Computed values

Crystal & Space group & Functional & Remark & Formation energy per atom [eV atom⁻¹] \\
\hline
Ga6SbAs5 & P31m & GGA-PBEsol & - & -0.26 \\
Pb$_{6}$Se$_{5}$Te & P$\bar{3}$m1, #164 & rSCAN & doubtful: it includes the strain energy of another functional's geometry & -0.65 \\
D019 Co$_{3}$W & P6$_{3}$/mmc, #194 & optPBE-vdW & - & -0.10 \\
Sc$_{8}$C$_{4}$Sb$_{2}$AsP & Imm2, #44 & OFR2 & doubtful: it includes the strain energy of another functional's geometry & -0.94 \\
Al$_{5}$NP$_{3}$As & Imm2, #44 & r²SCAN & - & -0.72 \\
intermetallic AgCu & P4/nmm, #129 & r²SCAN & - & 0.05 \\
CuAg2TaSSe3 & Cm & PET-OMat-S+D3(BJ) (machine-learned potential) & - & -0.39 \\
La3Bi7 & Cmmm & r²SCAN & - & -0.72 \\